According to LAK, CaCu4In in F-43m (remark: not checked against measurements) has a Fermi surface area (both spin channels included) of 25.6 Å⁻², a mean Fermi velocity vF of 6.16 ×10⁵ m/s and a g(EF), electronic density of states per atom at the Fermi level of 0.472 states/(eV atom). According to transition-state theory on r²SCAN+rVV10 (no better than guessing on published processes), the initial uptake of methylsilane with no inhibitor on bare Si(100), with buckled dimers (p(2×2)) versus amorphous HfO2 with 6.7 OH per nm² (precursor at 10 Pa) (remark: this method missed its lab check on sticking probabilities; first steps on ideal surfaces, not a film's selectivity; one patch of a glass that a learned potential made; the limits are for a further step that takes 1 s or no time; this approach missed its lab check on selectivity; uptake on bare Si may be too low) has a lower-limit uptake-rate ratio of bare silicon to HfO2 at 600 °C (log10 scale) of 1.8 and an upper bound on log10 of the ratio of the uptake rate on bare Si to that on HfO2 at 600 °C of 2.9. According to a mean-field microkinetic model on rev-vdW-DF2 (worse than guessing on published processes), Ir thermal ALD on Ir(111) with Ir(CH2CHCH2)3 as the precursor and (CH3)2NNH2 as the co-reactant (doses: 10 Pa for 2 s then 100 Pa for 10 s, with 5 s purges) (remark: this model missed its lab check; the precursor already loosens a ligand as it lands; the model has no sink for the precursor's carbon, so any that stays limits growth; no growth of Ir, with solid C favoured; that may be false, as this functional puts deposition too far uphill) has a net Ir GPC at 100 °C of 0.00 atoms/nm². At the RPBE//rev-vdW-DF2 level, the dissociation of adsorbed CNH into adsorbed CN and H on Si/Ti-terminated C54 TiSi2(131) (a < b < c setting) (remark: not checked against measurements) shows an energy of reaction with all species adsorbed separately of 0.09 eV. At the unimolecular rate theory on CCSD(T)//PBE0-D3(BJ) level, gaseous AlBr2I (partial pressure 10 Pa in 100 Pa of N2) (remark: the same calculation in ωB97M-V missed its lab check on main-group rates) shows a log k upper limit (base 10, k in s⁻¹) for total one-step unimolecular decomposition at 100 °C of -32.0, a log k upper limit (base 10, k in s⁻¹) for total one-step unimolecular decomposition at 200 °C of -22.7, a log k upper limit (base 10, k in s⁻¹) for total one-step unimolecular decomposition at 300 °C of -16.6 and a log k upper limit (base 10, k in s⁻¹) for total one-step unimolecular decomposition at 400 °C of -12.5. At the r2SCAN level, wurtzite AlN with Mg on 6.25% of the cation sites and compensating vacancies on 2.08% of the N sites (stress-free, one quasi-random Al45Mg3N47 cell, single domain) (remark: not checked against measurements) shows a second-order elastic constant C11 of 370 GPa, a second-order elastic constant C12 of 132 GPa, a second-order elastic constant C13 of 103 GPa, a second-order elastic constant C33 of 338 GPa and a second-order elastic constant C44 of 112 GPa. According to rev-vdW-DF2, O2 on Ru(0001) in the presence of preadsorbed acac (1.9 ligands/nm²) (1.59 nm² cell, acac: acetylacetonate) (remark: an adsorbed state may be short-lived) has a sum of net atomic Bader charges over the adsorbate of -1.02 e, an adsorption-induced work function shift Δφ of 0.17 eV and a highest harmonic wavenumber of the adsorbate of 544 1/cm. At the r²SCAN+rVV10 level, a shorted capacitor of polar (Pca21) Hf0.5Zr0.5O2 (111) between Ru(0001) electrodes (6 cation planes thick, ordered alloy, hcp Ru strained to fit the film, abrupt single-domain model, polarization counted from cubic fluorite, with 1/4 O removed for each outermost cation at its top interface, polarized away from the top interface) (remark: not checked against measurements) shows a normal component of the electric field within the film (negative if directed against the polarisation) of 2.5 MV/cm. At the transition-state theory with Eckart tunneling on PW6B95-D3(BJ)//ωB97X-D3(BJ) level, the gas-phase protolysis Si(CH3)3(N(CH3)2) + HCOOH → Si(CH3)2(N(CH3)2)(OCHO) + CH4 (remark: the same calculation in ωB97M-V missed its lab check on rates) shows a log₁₀ of the second-order rate constant (cm³ molecule⁻¹ s⁻¹) in the infinite-pressure limit at 100 °C of -36.5, a log₁₀ of the second-order rate constant (cm³ molecule⁻¹ s⁻¹) in the infinite-pressure limit at 200 °C of -32.2, a log₁₀ of the second-order rate constant (cm³ molecule⁻¹ s⁻¹) in the infinite-pressure limit at 300 °C of -29.3 and a log₁₀ of the second-order rate constant (cm³ molecule⁻¹ s⁻¹) in the infinite-pressure limit at 400 °C of -27.2. At the B2GP-PLYP-D3(BJ)//ωB97X-D3(BJ) level, the gas-phase dissociative ionization e⁻ + MoCl(NH2) → MoCl⁺ + NH2 + 2 e⁻ (remark: not checked against measurements) shows a thermochemical threshold Eth(0 K) of 11.46 eV. At the r2SCAN level, the polar Pca2₁ phase of Hf0.5Zr0.5O2 with 3.12 cat.% Ca and compensating vacancies on 1.56% of O sites ((001) layer, -1% biaxial strain, one quasi-random Zr16Hf15CaO63 structure, lowest polarization-inversion path found with no constraint on the path, 32 formula units) (remark: not checked against measurements) shows an energy barrier for polarization reversal of 32.4 meV per formula unit. According to r2SCAN, Ta at the Hf position in polar orthorhombic hafnium(IV) oxide in Pca21 (global-minimum configuration found for each charge state) (remark: not checked against measurements) has a relaxation volume in charge state 0 of -1.7 Å^3. At the PBE0-D3(BJ)//ωB97X-D3(BJ) level, the gas-phase dissociative ionization e⁻ + NHtBu → NtBu⁺ (rearranged) + H + 2 e⁻ (parent molecule: tert-butylaminyl radical) (remark: not checked against measurements) shows a thermochemical threshold Eth(0 K) of 9.48 eV. According to scalar-relativistic CCSD(T), an isolated pair of neutral Fe and La atoms (lowest electronic state found, relative to the separate atoms) (remark: not checked against measurements; less sure, as one determinant describes the pair poorly) has an interatomic potential energy U(r) at r = 1.5 Å of 7.857 eV, an interatomic potential energy U(r) at r = 1.6 Å of 3.321 eV, an interatomic potential energy U(r) at r = 1.8 Å of -0.011 eV and an interatomic potential energy U(r) at r = 2 Å of -1.492 eV. According to LAK on r²SCAN geometries, a Ga atom (neighbours O at 1.83, 1.83, 1.86 and 1.88 Å; nearest metal Ga at 2.87 Å; 3.99 Å from the defect) at interstitial H (charge 0; as a hydroxyl; nearest metals Ga at 2.1 Å, Ga at 2.5 Å, Ga at 2.6 Å, Ga at 3.0 Å and Ga at 3.0 Å) in amorphous form of Ga2O3 (remark: not checked against measurements; a learned potential made the glass; it may ionize in a larger cell; the isotropic part lacks core polarization; this form is never the stable one in HSE06) has an isotropic ⁶⁹Ga hyperfine interaction A_iso of 88.0 MHz, a ⁶⁹Ga principal hyperfine coupling (smallest in magnitude) of 85.0 MHz, a principal value of A(⁶⁹Ga) with the second-largest magnitude of 86.0 MHz and a ⁶⁹Ga hyperfine principal value (largest in magnitude) of 92.0 MHz. According to HSE06//r²SCAN+rVV10, the reaction H(surface) + HCl(g) → Cl(surface) + H2(g) on Si0.5Ge0.5(100)-(2×1) with one H per dimer atom, after substituting Cl for 4.9 H per nm² (A = 1.23 nm² per surface cell) (remark: r2SCAN+rVV10 missed its lab check on metals; one random arrangement of the alloy) has a mean energy of reaction for building up this coverage from zero of -0.56 eV and an incremental reaction energy, averaged from 3.3 per nm² up to this coverage of -0.38 eV.